Simulation summary

With r2SCAN meta-GGA, we obtain for Sr2YBiO6 [P21/c] a ΔE_f of -2.67 eV per atom.
With r2SCAN meta-GGA, we obtain for Al3CuPd2Zn3 [P-62m] an absolute value of eQV_zz/h at the copper nucleus of 12.2 MHz, a highest ν_NQR(Cu) of 6.11 MHz, an electric field gradient V_zz at Zn of 2.85 ×10²¹ V/m², a Zn quadrupolar asymmetry parameter η_Q of 0.52, an absolute value of eQV_zz/h at the zinc nucleus of 8.40 MHz and a highest ν_NQR(Zn) of 2.40 MHz.
With r2SCAN shifted to the HSE06 gap, we obtain for Al5S21Y9 [R3] a threshold energy for direct absorption of 1 per micrometer of 3.77 eV, a calculated absorption threshold measured from the band-gap energy of 0.41 eV, a threshold energy for direct absorption of 10 per micrometer of 4.06 eV, a direct absorption coefficient at 589 nm of 0.00 per μm and an ideal solar cell efficiency for a 0.5 μm thick absorber with direct absorption only of 0.5 %.
With r2SCAN meta-GGA, we obtain for Ca3Ni6Sb5 [Pmmn] an unscreened plasma frequency of 3.02 eV, a square root of the mean-square Fermi velocity of 3.43 ×10⁵ m/s, an interconnect figure of merit ρλ of 19.8 ×10⁻¹⁶ Ω m², a lowest free-carrier plasma energy of 1.93 eV, a maximum Drude plasma frequency of 4.15 eV and a resistivity–mean free path product along the best axis of 11.3 ×10⁻¹⁶ Ω m².
With r2SCAN meta-GGA, we obtain for As2Cs2In2O7 [Imm2] a ΔE_f of -1.64 eV per atom.
With r2SCAN+rVV10, we obtain for Ni2TaTe3 [P2_1/m] an elastic stiffness constant C46 of 10.2 GPa.
Calculations on RbS3SnTl [Cmcm] with r2SCAN+rVV10 yield a first-neighbor distance r(Sn–S) of 2.34 Å, a first-neighbor distance r(Rb–S) of 3.32 Å and a first-neighbor distance r(Tl–S) of 3.32 Å.
With r2SCAN+U, we obtain for FeRhF6 [P-31c] an energy above the hull (EAH) of 27 meV/atom and a density of 4.76 g cm⁻³.
Calculations on ScAu2Al [Fm-3m] with r2SCAN meta-GGA yield a N(E_F) with SOC of 0.44 per eV per atom.
With r2SCAN+U, we obtain for Sr6Ni5O15 [R32] an effective density of states in the valence band at 300 K of 1.4e+21 per cm³, a separation of the two highest valence bands in the VBM spin channel of 0.00 eV and a depth of the opposite-spin valence-band top below the VBM of 0.10 eV.
Calculations on C5H6LiN3O3 [P21/c] with r2SCAN+rVV10 yield an elastic stiffness constant C44 of 10.0 GPa, an elastic stiffness constant C55 of 22.9 GPa, an elastic stiffness constant C66 of 5.9 GPa, an elastic stiffness constant C15 of 20.0 GPa, an elastic stiffness constant C25 of -1.4 GPa and an elastic stiffness constant C35 of 3.9 GPa.
With r2SCAN meta-GGA, we obtain for CaPd4Si12 [Im-3] a volume per atom of 17.2 Å³/atom.
Calculations on BaBe2F8Pb [C2/m] with r2SCAN meta-GGA yield a conduction-band effective mass along b of 1.4 mₑ, an effective mass of electrons normal to the (100) plane of 1.7 mₑ and an electron effective mass along the c axis of 7.0 mₑ.
Calculations on CuGa4RhSc2 [Amm2] with r2SCAN meta-GGA yield an electric field gradient V_zz at Rh of 4.30 ×10²¹ V/m², a Rh quadrupolar asymmetry parameter η_Q of 0.23, an electric field gradient V_zz at Cu of 2.72 ×10²¹ V/m², a Cu quadrupolar asymmetry parameter η_Q of 0.25, an absolute value of eQV_zz/h at the copper nucleus of 14.5 MHz and a highest ν_NQR(Cu) of 7.30 MHz.
With r2SCAN+rVV10, we obtain for Ba4GaBr3 [P2/c] a calculated band gap of 0.00 eV.
With r2SCAN meta-GGA, we obtain for Ni3RuSi2 [Pmc2_1] a ⟨q_Bader⟩(Ni) of -0.27 e, a ⟨q_Bader⟩(Ru) of -0.41 e and a ⟨q_Bader⟩(Si) of 0.62 e.